First-principles data

derived from HSE06, and from the study of self-trapping (r2SCAN, with the carrier's self-interaction removed), with any spin-orbit correction predicts that aluminum monoxide (AlO) in Pnnm, no. 58 has a theoretical separation of the self-trapped hole level from the CBM (any SOC correction included in the gap) of 1.94 eV.